Calculated properties

Ag₂ZnCl₄ [I4̄2m] / EV93 / mean electronic relative permittivity: 3.030 / long-wavelength refractive index (mean over directions): 1.741 / birefringence (extraordinary less ordinary index): -0.015
RbAgTiF₆ [P312] / r²SCAN / mean electronic relative permittivity: 2.177 / long-wavelength refractive index (mean over directions): 1.476
In₂GaAl₂N₅ [Imm2] / PBEsol (remark: doubtful) / mean electronic relative permittivity: 6.322 / mean lattice thermal conductivity at 300 K: 76.44 W/(m K) / mean lattice thermal conductivity at 300 K with a single isotope of each element: 78.20 W/(m K) / long-wavelength refractive index (mean over directions): 2.514
KRbAl2S4 [Pm] / PBEsol / mean electronic relative permittivity: 3.257 / long-wavelength refractive index (mean over directions): 1.805